Calculated properties

Pb3Sn2HgTe6 (C2/m)
functional: DFT-r2SCAN
unit-cell parameter a: 19.91 Å
lattice parameter b: 4.522 Å
c-axis length: 8.997 Å
D_calc: 7.685 g cm⁻³
nearest-neighbor distance averaged over all atoms: 3.156 Å
lattice angle β of the conventional cell: 103.1 °

Al2In5P7 (R3m)
functional: DFT-r2SCAN
unit-cell parameter a: 4.087 Å
c-axis length: 70.22 Å
D_calc: 4.143 g cm⁻³
nearest-neighbor distance averaged over all atoms: 2.470 Å